First-principles data

## monoclinic Sc$_2$TaC$_2$ [C2/c, #15]
LDA results
remark: doubtful: it includes the strain energy of another functional's geometry
ΔE$_f$: -0.70 eV per atom